Relaxed structures from a DFT study of Ga on As's site next to Mg on Ga's site in GaAs (F-43m)

They can include metastable forms, forms that only their symmetry keeps from distorting, and reference structures, such as a clean host or a free molecule. Many lattices were held, and may come from another functional. Learned potentials proposed many of the starting structures, and made any amorphous part.

A supercell with the defect (107 As, 108 Ga and 1 Mg atoms, charge -1), relaxed in r2SCAN:
216
Lattice="0 0 -17.0037 17.0042 0 0 0 -17.0043 0" pbc="T T T"
Ga 11.325 -11.332 -17.002
Ga 8.504 -8.515 -17.002
Ga 14.167 -8.508 -16.998
Ga 11.328 -5.674 -16.998
Ga 16.993 -5.694 -16.96
Ga 14.138 -2.851 -16.958
As 1.378 -15.61 -15.609
As 7.071 -15.596 -15.596
As 12.746 -15.584 -15.583
As 4.24 -12.772 -15.599
As 9.911 -12.756 -15.588
As 15.583 -12.751 -15.584
As 1.417 -9.922 -15.587
As 7.081 -9.928 -15.588
As 12.748 -9.923 -15.583
As 4.254 -7.09 -15.584
As 9.914 -7.093 -15.583
As 15.58 -7.115 -15.56
As 7.089 -4.256 -15.584
As 12.718 -4.262 -15.557
As 4.246 -1.452 -15.592
As 9.916 -1.417 -15.587
As 1.425 -4.296 -15.549
As 15.53 -1.416 -15.543
Ga -0.001 -14.176 -14.173
Ga 5.661 -14.178 -14.177
Ga 11.329 -14.171 -14.171
Ga 2.833 -11.348 -14.178
Ga 8.498 -11.341 -14.17
Ga 14.169 -11.336 -14.166
Ga 0.001 -8.519 -14.155
Ga 5.667 -8.51 -14.172
Ga 11.336 -8.503 -14.165
Ga 8.503 -5.671 -14.166
Ga 14.167 -5.672 -14.163
Ga 5.673 -2.835 -14.165
Ga 11.318 -2.835 -14.153
Ga 17.002 -2.838 -14.18
Ga 2.823 -0.012 -14.198
Ga 8.493 -0.002 -14.176
Ga 2.835 -5.692 -14.145
Ga 14.14 0.001 -14.14
As 4.242 -15.596 -12.767
As 9.911 -15.588 -12.756
As 1.414 -12.754 -12.754
As 7.08 -12.758 -12.758
As 12.748 -12.753 -12.753
As 4.25 -9.928 -12.757
As 9.917 -9.922 -12.753
As 7.084 -7.091 -12.754
As 15.586 -4.252 -12.751
As 1.414 -1.419 -12.757
As 15.582 -15.584 -12.749
As 15.583 -9.923 -12.743
As 1.416 -7.101 -12.737
As 12.752 -7.087 -12.745
As 4.254 -4.256 -12.749
As 9.914 -4.257 -12.742
As 7.089 -1.42 -12.75
As 12.732 -1.42 -12.733
Ga 11.324 -17.002 -11.33
Ga 2.833 -14.177 -11.345
Ga 8.498 -14.171 -11.34
Ga 14.168 -14.166 -11.335
Ga -0.002 -11.335 -11.335
Ga 5.668 -11.341 -11.34
Ga 11.336 -11.335 -11.334
Ga 2.836 -8.515 -11.334
Ga 8.504 -8.503 -11.335
Ga 14.171 -8.498 -11.326
Ga 0 -5.669 -11.332
Ga 5.672 -5.671 -11.335
Ga 11.341 -5.667 -11.327
Ga 2.833 -2.836 -11.34
Ga 8.505 -2.835 -11.333
Ga 14.17 -2.835 -11.332
Ga -0.001 -0.002 -11.339
Ga 5.662 -0.002 -11.345
As 1.417 -15.587 -9.922
As 7.082 -15.588 -9.927
As 12.747 -15.583 -9.923
As 4.25 -12.756 -9.927
As 9.917 -12.753 -9.921
As 15.582 -12.742 -9.923
As 1.416 -9.919 -9.92
As 7.085 -9.922 -9.921
As 12.752 -9.916 -9.916
As 4.255 -7.093 -9.924
As 9.922 -7.086 -9.916
As 15.588 -7.08 -9.909
As 1.417 -4.251 -9.918
As 7.096 -4.257 -9.924
As 12.759 -4.251 -9.909
As 4.251 -1.417 -9.922
As 9.919 -1.418 -9.919
As 15.588 -1.417 -9.918
Ga 8.508 -17.002 -8.514
Ga 14.166 -16.999 -8.508
Ga 0 -14.154 -8.52
Ga 5.667 -14.171 -8.509
Ga 11.336 -14.165 -8.502
Ga 2.836 -11.332 -8.513
Ga 8.504 -11.335 -8.503
Ga 14.171 -11.327 -8.496
Ga 0.004 -8.5 -8.498
Ga 5.673 -8.503 -8.502
Ga 11.342 -8.496 -8.496
Ga 2.84 -5.674 -8.51
Ga 8.511 -5.668 -8.497
Ga 14.185 -5.654 -8.48
Ga 0.006 -2.829 -8.494
Ga 5.685 -2.835 -8.521
Ga 11.337 -2.83 -8.501
Ga 2.833 -0.003 -8.5
As 4.255 -15.584 -7.092
As 9.915 -15.583 -7.091
As 15.578 -15.557 -7.119
As 7.085 -12.753 -7.09
As 1.415 -12.736 -7.103
As 12.752 -12.745 -7.087
As 4.254 -9.923 -7.091
As 9.922 -9.917 -7.086
As 15.588 -9.909 -7.078
As 1.422 -7.086 -7.087
As 7.093 -7.087 -7.087
As 12.761 -7.078 -7.078
As 4.281 -4.262 -7.12
As 9.929 -4.251 -7.08
As 15.602 -4.235 -7.058
As 1.42 -1.414 -7.08
As 7.105 -1.42 -7.106
As 12.748 -1.412 -7.09
Ga 11.33 -16.999 -5.673
Ga 16.988 -16.96 -5.699
Ga 8.503 -14.166 -5.67
Ga 14.167 -14.164 -5.671
Ga 2.834 -14.146 -5.694
Ga 0 -11.334 -5.667
Ga 5.672 -11.336 -5.669
Ga 11.342 -11.327 -5.667
Ga 2.84 -8.508 -5.671
Ga 8.512 -8.498 -5.667
Ga 14.186 -8.479 -5.652
Ga 5.675 -5.672 -5.671
Ga 11.358 -5.654 -5.653
Ga 2.88 -2.851 -5.701
Ga 8.506 -2.835 -5.668
Ga 14.186 -2.785 -5.653
Ga 5.697 0.001 -5.698
Ga 0.049 -5.644 -5.645
As 1.421 -15.55 -4.302
As 7.089 -15.585 -4.256
As 12.72 -15.557 -4.26
As 4.253 -12.751 -4.255
As 15.587 -12.753 -4.251
As 9.915 -12.742 -4.256
As 1.417 -9.918 -4.25
As 7.095 -9.923 -4.256
As 12.76 -9.909 -4.25
As 4.279 -7.116 -4.258
As 9.929 -7.08 -4.251
As 1.525 -4.263 -4.265
As 7.087 -4.252 -4.252
As 4.295 -1.416 -4.308
As 9.921 -1.417 -4.251
As 15.561 -1.307 -4.278
As 15.604 -7.056 -4.234
As 12.78 -4.235 -4.236
Ga 14.139 -16.96 -2.85
Mg 16.968 -2.851 -2.871
Ga 2.792 -0.053 -2.936
Ga -0.002 -14.184 -2.836
Ga 5.664 -14.177 -2.834
Ga 11.318 -14.154 -2.834
Ga 2.833 -11.341 -2.835
Ga 8.502 -11.336 -2.836
Ga 14.171 -11.334 -2.834
Ga 0.007 -8.494 -2.827
Ga 5.683 -8.519 -2.834
Ga 11.34 -8.5 -2.83
Ga 2.878 -5.695 -2.846
Ga 8.506 -5.669 -2.835
Ga 14.193 -5.644 -2.786
Ga 5.659 -2.838 -2.836
Ga 11.344 -2.829 -2.828
Ga 8.499 -0.002 -2.835
As 4.228 -15.612 -1.456
As 9.916 -15.587 -1.417
As 15.536 -15.549 -1.413
As 1.414 -12.758 -1.42
As 7.083 -12.755 -1.42
As 12.735 -12.736 -1.419
As 4.251 -9.922 -1.417
As 9.918 -9.92 -1.418
As 15.588 -9.918 -1.417
As 1.42 -7.078 -1.414
As 7.101 -7.102 -1.418
As 12.752 -7.086 -1.412
As 4.289 -4.297 -1.41
As 9.92 -4.251 -1.417
As 7.081 -1.419 -1.42
As 12.759 -1.414 -1.414
As 15.574 -4.263 -1.31
Ga 1.659 -1.177 -1.172
Ga 2.82 -14.204 -0.014
Ga 8.493 -14.177 -0.001
Ga 14.143 -14.145 0
Ga -0.001 -11.341 -0.001
Ga 5.66 -11.348 -0.002
Ga 2.832 -8.5 -0.002
Ga 5.693 -5.693 0.001
Ga 2.808 -2.913 -0.027
Ga 8.498 -2.836 -0.001
Ga 16.901 -0.05 -0.04
Ga 5.64 -0.013 -0.011
Ga 11.338 -0.003 -0.002
